Within DFT (r2SCAN), As2 C2 Mn1 Ti3 [P3m1] is found to have a plasma frequency of 3.02 eV, a rms Fermi velocity of 3.01 ×10⁵ m/s, a resistivity times mean free path of 17.5 ×10⁻¹⁶ Ω m², a lowest plasma frequency of 2.95 eV, a highest plasma frequency of 3.05 eV and a resistivity times mean free path along best axis of 17.2 ×10⁻¹⁶ Ω m². Within r²SCAN+rVV10 shifted to the HSE06 gap, As4 In2 Sr3 [C2/c] is found to have a refractive index at long wavelengths of 3.06, an electronic permittivity of 9.38, a refractive index at 589 nm of 3.72, a birefringence at long wavelengths of 0.182, a birefringence at 589 nm of 0.286 and an onset of direct absorption at 1 per μm of 1.44 eV.